## Si–Si cleavage step in silicon wet etching by aqueous HF2⁻ with NH4⁺ (cluster model SiH2(SiH3)-SiH3), 3 further explicit waters, etchant at 1 mol/L, its parts already together, an alternative to the lowest path found, direct path with no adduct
ωB97M-V/C-PCM//B3LYP-D4 results
remark: this method missed its lab check
activation free energy at 25 °C (largest rise from the reactants or any earlier minimum): 111.3 kJ mol⁻¹

## Si–N bond-breaking reaction of water, assisted by H3PO4, with the SiF-NH corner unit of a silicon nitride model cage (Si4(NH)6, remaining corners bearing H) in aqueous medium, 3 further explicit waters, etchant at 1 mol/L, associative path
LC-ωPBE-D3(BJ)/SMD//B3LYP-D4 results
remark: this method missed its lab check; ωB97M-V's Si-N barriers are far below those from measured etch rates
activation free energy at 25 °C (largest rise from the reactants or any earlier minimum): 13.5 kJ mol⁻¹
base-10 logarithm of the per-bond Eyring rate in s⁻¹ at 25 °C and an etchant concentration of 1 mol L⁻¹: 10.4

## H2PO4⁻-induced splitting of the Si–N bond of the water-solvated silicon nitride cluster SiF3-N(SiH3)2, 3 further explicit waters, etchant at 1 mol/L, an alternative to the lowest path found, associative path
PBE0-D3(BJ)/SMD//B3LYP-D4 results
remark: this method missed its lab check; ωB97M-V's Si-N barriers are far below those from measured etch rates
activation free energy at 25 °C (largest rise from the reactants or any earlier minimum): 43.8 kJ mol⁻¹

## aqueous cleavage of the Si-O bond of Si(CH3)3-OSi(OH)3 (a cluster model of a silylated oxide or low-k film) by water (helped by NH3), 3 further explicit waters, etchant at 1 mol/L, an alternative to the lowest path found, associative path
PBE0-D3(BJ)/SMD//B3LYP-D4 results
remark: this method missed its lab check
activation free energy at 25 °C (largest rise from the reactants or any earlier minimum): 100.3 kJ mol⁻¹

## reaction of the OH⁻ anion with SiH2(OH)–Ge(GeH3)3 (model compound for SiGe) that cleaves the Si–Ge linkage in water, 3 further explicit waters, etchant at 1 mol/L, associative path
LC-ωPBE-D3(BJ)/SMD//B3LYP-D4 results
remark: this method missed its lab check; ωB97M-V's barriers for Ge and SiGe are far above those from measured etch rates
activation free energy at 25 °C (largest rise from the reactants or any earlier minimum): 56.1 kJ mol⁻¹
base-10 logarithm of the per-bond Eyring rate in s⁻¹ at 25 °C and an etchant concentration of 1 mol L⁻¹: 3.0

## oxidation of the silicon model compound Si(SiH3)(OH)2–H at the Si–H bond with HO2⁻ in water, 3 further explicit waters, etchant at 1 mol/L, multistep oxidation
PBE0-D3(BJ)/SMD//B3LYP-D4 results
remark: this method missed its lab check
activation free energy at 25 °C (largest rise from the reactants or any earlier minimum): 53.7 kJ mol⁻¹
base-10 logarithm of the per-bond Eyring rate in s⁻¹ at 25 °C and an etchant concentration of 1 mol L⁻¹: 3.4

## the aqueous oxidation of the Si-Si bond of Si(SiH3)F2-SiH3 (a cluster model of silicon) by H2O2 with H3O⁺, 3 further explicit waters, etchant at 1 mol/L, its parts already together, multistep oxidation
PBE0-D3(BJ)/SMD//B3LYP-D4 results
remark: this method missed its lab check
activation free energy at 25 °C (largest rise from the reactants or any earlier minimum): 71.3 kJ mol⁻¹
log10 of the pseudo-first-order Eyring rate constant per bond in s⁻¹ at 25 °C and 1 mol/L preassociated etchant: 0.3

## oxidation of SiH(SiH3)2–GeH3 (SiGe model cluster) at the Si–Ge bond by CH3COOOH(aq), 3 further explicit waters, etchant at 1 mol/L, one-step oxidation
r2SCAN-D4/SMD//B3LYP-D4 results
remark: this method missed its lab check; ωB97M-V's barriers for Ge and SiGe are far above those from measured etch rates
activation free energy at 25 °C (largest rise from the reactants or any earlier minimum): 84.1 kJ mol⁻¹
base-10 logarithm of the per-bond Eyring rate in s⁻¹ at 25 °C and an etchant concentration of 1 mol L⁻¹: -1.9

## the aqueous cleavage of the Si-Si bond of SiH-Si across the dimer of a nine-atom cage cut from Si(100) and capped with H (a cluster model of silicon) by HF2⁻, 3 further explicit waters, etchant at 1 mol/L, associative path
r2SCAN-D4/SMD//B3LYP-D4 results
remark: this method missed its lab check
activation free energy at 25 °C (largest rise from the reactants or any earlier minimum): 76.4 kJ mol⁻¹
base-10 logarithm of the per-bond Eyring rate in s⁻¹ at 25 °C and an etchant concentration of 1 mol L⁻¹: -0.6

## aqueous cleavage of the Al-O bond of Al(OH)2(H2O)-OSi(OH)3 (a cluster model of a silicate of Al) by acetic acid, 3 further explicit waters, etchant at 1 mol/L, a path on which the metal first binds the new group
r2SCAN-D4/SMD//B3LYP-D4 results
remark: this method missed its lab check; the metal has fewer neighbors than in many solids, so may react far more easily than its film; the metal may hold too few waters; ωB97M-V's barriers on metals are below measured ones; forms with a further bridge, which can be much lower, were left out
free energy of activation ΔG_act (25 °C, max. rise from reactants or any prior minimum, even off-path): 38.7 kJ mol⁻¹
base-10 logarithm of the per-bond Eyring rate in s⁻¹ at 25 °C and an etchant concentration of 1 mol L⁻¹: 6.0

## splitting of the Si–O linkage of Si(NHSiH3)2(OH)-OSiH3 (a molecular model of silicon oxynitride) by the HF2⁻ anion in aqueous media, 3 further explicit waters, etchant at 1 mol/L, associative path
r2SCAN-D4/SMD//B3LYP-D4 results
remark: this method missed its lab check
activation free energy at 25 °C (largest rise from the reactants or any earlier minimum): 40.6 kJ mol⁻¹
base-10 logarithm of the per-bond Eyring rate in s⁻¹ at 25 °C and an etchant concentration of 1 mol L⁻¹: 5.7

## Ga-O bond breaking by HF(aq) in Ga2O3 modeled as a Ga(OH)F(H2O)-OGa(OH)2(H2O) cluster, 3 further explicit waters, etchant at 1 mol/L, a path on which the metal first binds the new group
ωB97M-V/SMD//B3LYP-D4 results
remark: this method missed its lab check; the metal has fewer neighbors than in many solids, so may react far more easily than its film; the metal may hold too few waters; ωB97M-V's barriers on metals are below measured ones; forms with a further bridge, which can be much lower, were left out
activation free energy at 25 °C (largest rise from the reactants or any earlier minimum): 41.3 kJ mol⁻¹
base-10 logarithm of the per-bond Eyring rate in s⁻¹ at 25 °C and an etchant concentration of 1 mol L⁻¹: 5.5

## the aqueous oxidation of the Si-C bond of Si(OH)3-CH3 (a cluster model of a low-k organosilicate) by peracetic acid, 3 further explicit waters, etchant at 1 mol/L, multistep oxidation
r2SCAN-D4/SMD//B3LYP-D4 results
remark: this method missed its lab check
activation free energy at 25 °C (largest rise from the reactants or any earlier minimum): 97.0 kJ mol⁻¹
base-10 logarithm of the per-bond Eyring rate in s⁻¹ at 25 °C and an etchant concentration of 1 mol L⁻¹: -4.2

## Si-N bond breaking by HF(aq) in SiCN modeled as a Si(NH2)3-NHSi(CH3)3 cluster, 3 further explicit waters, etchant at 1 mol/L, associative path
ωB97M-V/SMD//B3LYP-D4 results
remark: this method missed its lab check; probably overstates the barrier, as another protonated group would leave first; ωB97M-V's Si-N barriers are far below those from measured etch rates
activation free energy at 25 °C (largest rise from the reactants or any earlier minimum): 54.7 kJ mol⁻¹
base-10 logarithm of the per-bond Eyring rate in s⁻¹ at 25 °C and an etchant concentration of 1 mol L⁻¹: 3.2

## Si-Si scission by HF(aq) (Si model cluster: SiH(SiH3)(OH)-SiH3), 3 further explicit waters, etchant at 1 mol/L, an alternative to the lowest path found, associative path
PBE0-D3(BJ)/SMD//B3LYP-D4 results
remark: this method missed its lab check
activation free energy at 25 °C (largest rise from the reactants or any earlier minimum): 90.7 kJ mol⁻¹

## the aqueous cleavage of the Si-O bond of Si(OH)2-O in the ring Si(OH)2O(SiH2O)3 (a cluster model of SiO2) by HF with H3O⁺, 3 further explicit waters, etchant at 1 mol/L, its parts already together, associative path
ωB97M-V/C-PCM//B3LYP-D4 results
remark: this method missed its lab check
activation free energy at 25 °C (largest rise from the reactants or any earlier minimum): 76.8 kJ mol⁻¹
log10 of the pseudo-first-order Eyring rate constant per bond in s⁻¹ at 25 °C and 1 mol/L preassociated etchant: -0.7

## the aqueous cleavage of the Si-Si bond of SiH2(OH)-Si(SiH3)3 (a cluster model of silicon) by HF, 3 further explicit waters, etchant at 1 mol/L, associative path
r2SCAN-D4/SMD//B3LYP-D4 results
remark: this method missed its lab check
activation free energy at 25 °C (largest rise from the reactants or any earlier minimum): 50.5 kJ mol⁻¹
base-10 logarithm of the per-bond Eyring rate in s⁻¹ at 25 °C and an etchant concentration of 1 mol L⁻¹: 4.0

## reaction of the HF2⁻ anion with Ga(OH)2(H2O)–NHGa(OH)2(H2O) (model compound for GaN) that cleaves the Ga–N linkage in water, 3 further explicit waters, etchant at 1 mol/L, a path on which the metal first binds the new group
LC-ωPBE-D3(BJ)/SMD//B3LYP-D4 results
remark: this method missed its lab check; the metal has fewer neighbors than in many solids, so may react far more easily than its film; the metal may hold too few waters; ωB97M-V's barriers on metals are below measured ones; forms with a further bridge, which can be much lower, were left out
activation free energy at 25 °C (largest rise from the reactants or any earlier minimum): 62.9 kJ mol⁻¹
base-10 logarithm of the per-bond Eyring rate in s⁻¹ at 25 °C and an etchant concentration of 1 mol L⁻¹: 1.8

## aqueous Ge–Si oxidation reaction between H2O2 and the Ge(SiH3)3–SiH3 molecular cluster model of SiGe, 3 further explicit waters, etchant at 1 mol/L, one-step oxidation
PBE0-D3(BJ)/SMD//B3LYP-D4 results
remark: this method missed its lab check; ωB97M-V's barriers for Ge and SiGe are far above those from measured etch rates
activation free energy at 25 °C (largest rise from the reactants or any earlier minimum): 112.6 kJ mol⁻¹
base-10 logarithm of the per-bond Eyring rate in s⁻¹ at 25 °C and an etchant concentration of 1 mol L⁻¹: -6.9

## Si–H oxidation in Si(GeH3)(SiH3)(OH)–H (SiGe model cluster) by HO2⁻(aq), 3 further explicit waters, etchant at 1 mol/L, multistep oxidation
ωB97M-V/SMD//B3LYP-D4 results
remark: this method missed its lab check
activation free energy at 25 °C (largest rise from the reactants or any earlier minimum): 63.8 kJ mol⁻¹
base-10 logarithm of the per-bond Eyring rate in s⁻¹ at 25 °C and an etchant concentration of 1 mol L⁻¹: 1.6
Eyring log(k2/M⁻¹ s⁻¹) per bond at 25 °C and infinite dilution: 3.8

## the aqueous cleavage of the Si-O bond of Si(OH)3-OSiH3 (a cluster model of SiO2) by water, 3 further explicit waters, in pure water, an alternative to the lowest path found, associative path
ωB97M-V/C-PCM//B3LYP-D4 results
remark: this method missed its lab check
activation free energy at 25 °C (largest rise from the reactants or any earlier minimum): 92.6 kJ mol⁻¹

## B-O bond cleavage in [BF(OH)2-OH]⁻ by HF in aqueous solution, 3 further explicit waters, etchant at 1 mol/L, an alternative to the lowest path found, direct path with no adduct
ωB97M-V/SMD//B3LYP-D4 results
remark: this method missed its lab check
activation free energy at 25 °C (largest rise from the reactants or any earlier minimum): 64.4 kJ mol⁻¹

## aqueous cleavage of the Ge-O bond of GeH2(SiH3)-OH (a cluster model of SiGe) by OH⁻, 3 further explicit waters, etchant at 1 mol/L, associative path
r2SCAN-D4/SMD//B3LYP-D4 results
remark: this method missed its lab check
activation free energy at 25 °C (largest rise from the reactants or any earlier minimum): 32.7 kJ mol⁻¹
base-10 logarithm of the per-bond Eyring rate in s⁻¹ at 25 °C and an etchant concentration of 1 mol L⁻¹: 7.1

## In-N bond breaking by HF(aq) in InN modeled as an InCl2(H2O)-NH2 cluster, 3 further explicit waters, etchant at 1 mol/L, a path on which the metal first binds the new group
ωB97M-V/C-PCM//B3LYP-D4 results
remark: this method missed its lab check; the metal has fewer neighbors than in many solids, so may react far more easily than its film; the metal may hold too few waters; ωB97M-V's barriers on metals are below measured ones
activation free energy at 25 °C (largest rise from the reactants or any earlier minimum): 64.9 kJ mol⁻¹
base-10 logarithm of the per-bond Eyring rate in s⁻¹ at 25 °C and an etchant concentration of 1 mol L⁻¹: 1.4